DFT results

r2SCAN meta-GGA gives a substitutional Y impurity at the Hf site in triclinic ordered Hf₀.₅Zr₀.₅O₂ (P1̄) (chemically ordered alloy) a distance from the Y atom to its nearest neighbour, O (charge +1) of 2.17 Å, a displacement of the Y atom from the lattice site (charge +1) of 0.16 Å, a distance from the Y atom to its nearest neighbour, O (charge 0) of 2.16 Å and a displacement of the Y atom from the lattice site (charge 0) of 0.07 Å.
collision-limit rate theory on PW6B95-D3(BJ)//ωB97X-D3(BJ) predicts that the gas-phase ligand-exchange reaction ZrF₄ + AlI₃ → ZrF₃I + AlFI₂ (remark: not checked against measurements; no saddle was found, and the real rate may be far lower; the pair may be trapped as a complex) has a log10 of an upper bound on the rate constant in cm³ molecule⁻¹ s⁻¹ (100 °C, high-pressure limit) of -9.9, a log10 of an upper bound on the rate constant in cm³ molecule⁻¹ s⁻¹ (200 °C, high-pressure limit) of -9.8, a log10 of an upper bound on the rate constant in cm³ molecule⁻¹ s⁻¹ (300 °C, high-pressure limit) of -9.7 and a log10 of an upper bound on the rate constant in cm³ molecule⁻¹ s⁻¹ (400 °C, high-pressure limit) of -9.6.
PBEsol (partly with r²SCAN force constants) + T-matrix and Boltzmann transport gives a substitutional H impurity at the O site in MgO (charge state +1, free-carrier scattering neglected, defect concentration 1 × 10²⁰ cm⁻³) (remark: the same calculation in r2SCAN missed its lab check on dopants that give free carriers; the defect's scattering is probably a little low) a lattice thermal conductivity at 200 K of 75.5 W/(m K), a lattice thermal conductivity at 400 K of 35.8 W/(m K) and a lattice thermal conductivity at 600 K of 22.7 W/(m K).
PBEsol (partly with r²SCAN force constants) + T-matrix and Boltzmann transport predicts that a substitutional In impurity at the Al site in AlSb (charge state 0, defect concentration 1×10²⁰ cm⁻³, T = 300 K, within the RTA) (remark: the same calculation in r2SCAN missed its lab check) has a phonon frequency (below which 50% of the heat is carried) of 1.1 THz and a phonon mean free path (below which 50% of the heat is carried) of 240 nm.
ωB97M-V//ωB97X-D3(BJ) predicts that the gas-phase dissociation phenol → OPh + H (remark: not checked against measurements) has a bond dissociation energy at 0 K of 3.67 eV.
ωB97M-V//ωB97X-D3(BJ) gives formation of the H⁺ fragment ion from gaseous Ir(O)H⁺ by neutral loss of IrO (remark: not checked against measurements; a ground state's spin is unsure) a dissociation energy at 0 K of 7.08 eV.
r²SCAN+rVV10 predicts that t-phase (P42/nmc) Hf₀.₂₅Zr₀.₇₅O₂ with an uncompensated O-vacancy concentration of 6.25% of O sites (relaxed lattice parameters and positions (zero stress), one Zr₂₄Hf₈O₆₀ SQS, no configurational averaging) (remark: not checked against measurements) has a Hill bulk modulus of 195 GPa and a Hill shear modulus of 69 GPa.
TASK on r²SCAN+rVV10 geometries predicts that 2H-WSe₂:Nb (P63/mmc, [Nb] = 6.7×10²⁰ cm⁻³, 4.17% of W sites) (ordered uncharged dopants in a bulk layered crystal, r2SCAN+rVV10-optimized lattice of the undoped material, spin-orbit effects ignored) (remark: the same calculation in HSE06 missed its lab check; the sampled k-points may miss some valleys) has an optical effective mass of the holes of 0.851 m_e and a unscreened plasma energy of 1.04 eV.
ωB97X-D3(BJ) predicts that gaseous TiOCl2 (name: dichlorooxotitanium) has a zero-point energy of 0.153 eV.
PBEsol on rescaled r²SCAN geometries gives the B-N pair (interstitial B and interstitial N) in Cu (Fm-3m) (108-site supercell, 4.35 Å apart, sharing no host neighbours, B beside 6 Cu, N beside 6 Cu) (remark: not checked against measurements; the lone B has another site of nearly the same energy; may not be converged with the k-mesh) a binding energy (positive if they attract) of 0.038 eV.
r²SCAN+rVV10 predicts that MoCl5 adsorbed on a full inhibitor layer of acetylacetone (enol) (bound by Hacac → C5H7O2* + H*; 2.6 per nm²), less one molecule per cell, on bare C54-TiSi₂(001) slab (supercell area of 1.57 nm²) (remark: the slab has a lower form) has a shortest distance from the molecule's Cl to the surface's Ti of 2.37 Å, a shortest distance from the molecule's Mo to the surface's Si of 2.53 Å, a height of the precursor's Mo above the undisturbed layer's top heavy atom of -1.7 Å and a net Bader charge of the adsorbed molecule of -1.84 e.
RPBE predicts that a single N atom adsorbed on Ti(0001) (remark: not checked against measurements) has an adsorption energy from the free atom (negative if bound) of -7.647 eV.
RPBE//rev-vdW-DF2 predicts that the reaction Co(EtCp)2(g) + 4 SiH3Cl(g) → CoSi2(s) + 2 cyclo[C(CHCH3)CHCHCHCH](g) + 2 SiCl2(g) + 7 H2(g) (remark: this method missed its lab check, putting depositions too far uphill) has an electronic reaction energy of 2.81 eV, a reaction free energy with each gas at 1 bar (200 °C) of -1.37 eV, a reaction free energy with each gas at 1 bar (300 °C) of -2.12 eV and a reaction free energy with each gas at 1 bar (400 °C) of -2.89 eV.
a collision-limit estimate on ωB97M-V//PBE0-D3(BJ) gives the gas-phase reaction Ir(MeCp)(cod) → Ir(MeCp) + cod (cod: 1,5-cyclooctadiene) (remark: not checked against measurements) a log10 of an upper bound on the high-pressure rate constant in s⁻¹ (200 °C) of -32.4, a log10 of an upper bound on the high-pressure rate constant in s⁻¹ (300 °C) of -23.0 and a log10 of an upper bound on the high-pressure rate constant in s⁻¹ (400 °C) of -16.4.
r²SCAN+rVV10 gives a free-standing (111) film of 5 cation layers cut from cubic (fluorite, Fm-3m) CeO2 (with 1 NH3 taken up on each face per 51 Å² cell) (remark: not checked against measurements) a mean bond length in cation layer 1 (counted from the surface, mean of both faces) of 2.352 Å, a mean bond length in cation layer 2 (counted from the surface, mean of both faces) of 2.349 Å and a mean bond length in cation layer 3 (counted from the surface, mean of both faces) of 2.351 Å.
ωB97X-D3(BJ) gives gaseous MoOClBr (name: bromochlorooxomolybdenum) a Mo-O distance of 1.638 Å, a Mo-Cl distance of 2.268 Å, a Mo-Br distance of 2.409 Å, a Br-Mo-Cl angle of 120 degrees, a Br-Mo-O angle of 119 degrees and a Cl-Mo-O angle of 121 degrees.